First-principles data

amorphous InGaO_x (In/Ga = 1/1), O atom (neighbours Ga at 1.91 Å (which has 4 O), Ga at 1.95 Å (4 O), Ga at 2.05 Å (5 O), Ga at 2.23 Å (5 O); 2.84 Å from the defect) at an O vacancy with one H 2.1 Å away (charge -1; as H on metal; the missing O was bonded to 3 Ga; the metals nearest to the vacant site are Ga at 1.7 Å, In at 1.7 Å, Ga at 2.7 Å, Ga at 3.3 Å and Ga at 3.4 Å) / DFT (r2SCAN) (remark: such values missed their lab check; a learned potential made the glass; metals trap two of the electrons, and in HSE06 such forms are almost never as stable as charge +1; includes a lasting rearrangement of the glass) / electric quadrupole coupling constant C_Q of the O-17 nucleus 3.51 MHz / EFG asymmetry parameter η 0.65
amorphous InGaZnO_x (In/Ga/Zn molar ratio 1/3/6), Ga atom (bonded to 5 O; 3.68 Å from the defect) at an O vacancy holding one H (charge +1; as H on metal; the missing O was bonded to 3 In and 1 Zn; nearest metals In at 2.2 Å, In at 2.5 Å, Zn at 2.5 Å, In at 2.5 Å and In at 3.0 Å) / DFT (r2SCAN) (remark: such values missed their lab check; a learned potential made the glass) / ⁷¹Ga quadrupole coupling constant (C_Q) -25.4 MHz / EFG asymmetry parameter η 0.04
an extra Ni atom in fluorosilicate glass (SiOF) with 7% F, charge +2, Fermi level at mid-gap, mean over cells' lowest sites / r2SCAN+rVV10 on r2SCAN geometries (remark: not checked against measurements; the glass is a bond-switching model) / solution energy with bulk nickel as the reference state 4.22 eV / solution energy relative to an isolated Ni atom -0.63 eV
rhombohedral perovskite LaAlO3, complex formed by N substituting for O and a La vacancy defect, charge +1, C1 symmetry, local vibrational mode: the highest of 2 found about its light atoms / DFT (r2SCAN) (remark: its lab check passed, but had no case like this) / harmonic ¹⁴N → ¹⁵N isotope shift for the defect N atom -20.8 1/cm
wurtzite GaN (space group P63mc), As on N's site next to Fe on Ga's site, charge 0, spin 5/2, about C3v symmetry, nucleus: Ga with 4 N at 1.93 to 1.97 Å, 2.89 Å from the atom with the most spin, mean of 3 alike / hybrid DFT (HSE06) / e²qQ/h for ⁶⁹Ga -7.92 MHz / EFG asymmetry parameter η 0.31 / spin density integrated over the atom's Voronoi cell 0.006 electrons / integrated s spin density inside the atomic PAW sphere 0.001 electrons / integrated p spin density inside the atomic PAW sphere 0.001 electrons / d-orbital spin population in the atom's PAW sphere 0.004 electrons
(CH3)2NNH2(ads) → CH3N(CH2)NH2(ads) + H(ads) on Ru(0001) at a CH3 precoverage of 5.9 nm⁻², in-plane cell area 1.02 nm² / harmonic transition-state theory on r2SCAN+rVV10//rev-vdW-DF2 (remark: the same calculation in rev-vdW-DF2 missed its lab check on clean surfaces' barriers; may be too fast, as any rise to the separated fragments isn't counted) / log10 of the forward rate constant in s⁻¹ at 200 °C 8.8 / log10 of the forward rate constant in s⁻¹ at 300 °C 9.3 / log10 of the forward rate constant in s⁻¹ at 400 °C 9.7
one H2 molecule on free-standing pristine monolayer 1H-MoS2 / r2SCAN+rVV10 (remark: the gas bonds to the opening on its way, and may stay there; the molecule splits and forms again on the way) / change in zero-point energy on going from the free gas to the transition state for passing through 0.039 eV
reaction Si(SiH3)(OH)2-SiH3 + HF (Si-Si cleavage, aqueous, Si cluster model), 2 additional explicit H₂O, etchant at 1 mol L⁻¹, associative reaction path / r2SCAN-D4/SMD//B3LYP-D4 (remark: this method missed its lab check) / Gibbs free energy barrier at 25 °C (largest rise from the reactants or any preceding minimum) 73.2 kJ/mol / per-bond log10 TST rate (rate in s⁻¹) for 1 M etchant at T = 25 °C 0.0
B-Nb2O5 (space group C2/c), Cd on Nb's site / hybrid DFT (HSE06) (remark: the host's gap is unsure) / (3+/2+) CTL above the VBM 0.79 eV / (3+/2+) CTL below the CBM 3.29 eV / (2+/1+) CTL above the VBM 1.22 eV / (2+/1+) CTL below the CBM 2.86 eV / (1+/3-) CTL above the VBM 1.57 eV / (1+/3-) CTL below the CBM 2.51 eV
gaseous InH2(NH2), name: amidodihydridoindium / G0W0@ωB97X-D3(BJ)//ωB97X-D3(BJ) (remark: not checked against measurements) / electron binding energy of occupied level 2, numbered downward from the highest with degenerate levels taken together 10.8 eV / electron binding energy of occupied level 3, numbered downward from the highest with degenerate levels taken together 11.6 eV / electron binding energy of occupied level 4, numbered downward from the highest with degenerate levels taken together 14.8 eV / electron binding energy of occupied level 5, numbered downward from the highest with degenerate levels taken together 16.0 eV / electron binding energy of occupied level 6, numbered downward from the highest with degenerate levels taken together 24.1 eV / electron binding energy of occupied level 7, numbered downward from the highest with degenerate levels taken together 24.5 eV
B4 ZnO, complex formed by Al substituting for Zn and Cu substituting for Zn, charge 0, atom: O with 1 Al at 1.75 Å and 2 Zn at 1.96 to 1.97 Å, 1.7 Å from the defect / PBEsol ΔSCF on r2SCAN geometries (remark: such values missed their lab check) / O 1s binding energy shift with respect to the pristine bulk -0.12 eV
O vacancy near the interface of HfO2/SiO2 on Si(001) (model 2), 0.5 Å into the amorphous SiO2 from interface 1, the upper (001) face of Si against SiO2, total charge 0, reaction: Si-Si + H2O → Si-OH + H-Si / r2SCAN+rVV10 (remark: one path at one site in one model; the bonds that change differ from those named; not checked against measurements) / forward reaction barrier 2.43 eV / activation energy for the reverse reaction, Ea,r 2.38 eV / total-energy change from initial to final state 0.05 eV
substitutional Pd at the Co site 0.9 Å below the Co/Si-terminated CoSi(100) surface / BEEF-vdW on rescaled rev-vdW-DF2 geometries (remark: the same calculation in rev-vdW-DF2 missed its lab check on pure metals) / E_segr from a like site at 4.3 Å depth to this site (negative if exothermic) -0.64 eV
AlH(CH3)2* → AlH(CH3)* + CH3* on Al3Ta(110) with Al termination and a CH3O precoverage of 8.6 per nm², in-plane cell area 1.4 nm² / r2SCAN+rVV10//rev-vdW-DF2 (remark: the same calculation in rev-vdW-DF2 missed its lab check on clean surfaces' barriers; the layer has a lower arrangement that the search missed; the surface itself rearranges; the layer rearranges into a higher form than its reference, and a lower one may exist; only an estimate, as no saddle converged) / ETS − E(gas-phase reactant) 0.47 eV
argutite (GeO2), Rh substituting for Ge, total magnetization (μB): 1 for q = 0, 0 for q = -1 / DFT (r2SCAN) (remark: such values missed their lab check) / emission bandwidth at 0 K for hole capture by a center of charge -1 0.54 eV
the reaction CHC* → CH* + C* on Ru/Si-terminated CsCl-type RuSi(110) precovered with 14.4 Si per nm², 0.97 nm² cell / harmonic transition-state theory on rev-vdW-DF2 (remark: this method missed its lab check on clean surfaces' barriers; an adsorbed state may be short-lived; the surface itself rearranges) / log10 of the forward rate constant in s⁻¹ at 200 °C -6.0 / log10 of the forward rate constant in s⁻¹ at 300 °C -2.6 / log10 of the forward rate constant in s⁻¹ at 400 °C -0.2
SiC (space group F-43m), Ga on Si's site at the C core of the Lomer edge dislocation, Burgers vector 1/2⟨110⟩, line along ⟨110⟩, glide plane (001), core structure: 5/7 ring, one defect per 12.3 Å of line / HSE06 on r2SCAN geometries (remark: the same calculation in r2SCAN missed its lab check in Si; the crystal between the cell's cores is strongly sheared) / segregation energy to the dislocation with EF at VBM + 0.34 eV, sign chosen so that positive means attraction 1.34 eV / segregation energy to the dislocation with EF at VBM + 2.18 eV, sign chosen so that positive means attraction 1.34 eV
reaction H2* + I* → HI* + H* on Al-terminated Al3Ti(110) precovered with 6.4 I per nm², in-plane cell area 1.4 nm² / RPBE//rev-vdW-DF2 (remark: the layer has a lower arrangement that the search missed; the surface itself rearranges; the clean surface was searched harder than the layer; a reactant or product has no intact minimum) / TS energy shift, covered minus clean surface, gas-referenced 0.83 eV
clean aluminum (111) surface, ordered monolayer of the carboxylic acid C13H10O2 (R-COOH → RCOO* + ½ H2, R = biphenyl-4-yl), 2-molecule cell, 4.84 molecules/nm² / BEEF-vdW on rev-vdW-DF2 geometries (remark: this kind of calculation missed its lab check; such changes were mostly too negative; a thicker slab binds a little more weakly) / overlayer-induced change in work function ΔW -1.55 eV
OsSi (space group Pm-3m), freestanding [111]-oriented nanowire, 0.56 nm in diameter,, 10 atoms per unit cell, composition Os5Si5 / RPBE on rescaled r2SCAN geometries (remark: not checked against measurements; partly reconstructed from the ideal cut) / energy per atom relative to the bulk crystal at 0 K 1.284 eV per atom / (E − E_bulk)/A at 0 K (A the nominal surface area) 2.24 J m⁻²
NbSi2 (space group P6222), vacancy-mediated Re diffusion, substitutional on the Nb site, paired with V_Nb / DFT (r2SCAN) / Bader charge of Re in the lowest-energy configuration -0.57 e / magnetic moment of the rhenium atom in the minimum-energy configuration 0 μ_B / ΔV_rel (ground state) -10.9 Å³ / nearest rhenium-silicon separation in the lowest-energy state 2.56 angstrom / nearest rhenium-niobium separation in the lowest-energy state 3.22 angstrom
α-In2Se3-structured AlGaS2Se monolayer ordered S-Al-Se-Ga-S from its bottom face, the polar form is the one with its fourfold metal below, lowest form kept from a search in a 1×2 cell, on the polar form's lattice, space group P3m1 / r2SCAN+rVV10 (remark: not checked against measurements; only roughly relaxed, and may have returned to the polar or another known form) / relative energy (polar phase set to zero) -342.00 meV per 5-atom cell / magnitude of the potential step across it 1.80 V / thickness measured from the bottom atomic plane to the top atomic plane 6.01 angstrom
F-covered α-cristobalite SiO2(101), 4.9 F per nm², ligand transfer F* + SnCl2 → Cl* + SnFCl, which hands Cl to a top Si atom (originally bonded to 3 O and 1 F), surface area of 1.63 nm² per cell / r2SCAN+rVV10 (remark: this method missed its lab check on barriers; a lower path may exist) / ΔE‡ relative to the adsorbed state 1.24 eV / ΔETS (relative to the separated reactants) 0.69 eV / backward barrier from the adsorbed product state 0.47 eV / effective barrier including desorption, defined as the largest rise from any state to a later state 1.33 eV
the reaction MoO2Cl2* → MoOCl2* + O* on Si-terminated Mo3Si(110) precovered with 7.4 CH3 per nm², 1.35 nm² cell / RPBE//rev-vdW-DF2 (remark: the layer has a lower arrangement that the search missed; the barrier may be far too high, as the path may not begin at the reactant's lowest pose; the layer rearranges into a higher form than its reference, and a lower one may exist; the barrier may be far too high, as the top wasn't joined to the reactant; no saddle, as the path falls straight to the products) / energy of the highest point on the proposed path relative to the gas-phase reactant 2.40 eV